DFT results

| Compound | Functional | Formation energy [eV/atom] |
|---|---|---|
| CsCl-type LuPd | MS2 | -0.87 |